When an O vacancy with added H near the interface of amorphous Al2O3 on β-Ga2O3(-201) (1.1 Å into the amorphous Al2O3 from interface 1) is calculated with TASK (remark: one site in one model; the passivant doesn't stay bonded at the defect; a nearby site is lower; a lower state of another sort isn't counted; the same calculation in HSE06 missed its lab check), the ε(+3/+1) − E_VBM(β-Ga₂O₃) is 1.37 eV.